Ca₃RhSn₃ in C2/m, no. 12, (001) surface plane, slab thickness = 14.2 Å by DFT (r2SCAN) -> mean nearest-neighbour distance 2.929 Å, separation of the film's two opposite outermost atomic planes 12.18 Å, minimum distance between any two atoms 2.603 Å
Ga₆PSb₂As₃ in P1, no. 1 by DFT (LDA) (remark: doubtful: it includes the strain energy of another functional's geometry) -> ΔE_f -0.3 eV/atom
Co₃NiCu₃ in Imm2, no. 44, (010) surface plane, slab thickness = 8.7 Å by DFT (r2SCAN) -> E_surf 2.2 J m-2
Ag₂CuSn in Pmmn, no. 59, (100) surface plane, slab thickness = 6.9 Å by DFT (r2SCAN) -> mean nearest-neighbour distance 2.827 Å, separation of the film's two opposite outermost atomic planes 4.958 Å, minimum distance between any two atoms 2.770 Å
La₂CoAl₈ in P4/mmm, no. 123 by r²SCAN+rVV10+SOC -> DOS near E_F (about ±0.4 eV) 0.328 states/eV per atom
BaTiV₂O₈ in C2/m, no. 12, neutral antisite vanadium on the Ti sublattice, 48-atom supercell, elemental reference states by DFT-PBEsol -> defect formation energy 2.5 eV
HfZr2TiS8 in C222 by SCAN (remark: doubtful: it includes the strain energy of another functional's geometry) -> ΔE_f -1.6 eV/atom
In₅Sn₂Bi₄ in P2/m, no. 10, Bi_Sn× defect, supercell of 33 atoms by hybrid DFT (HSE06) -> DOS near E_F (about ±0.4 eV) 0.416 states/eV per atom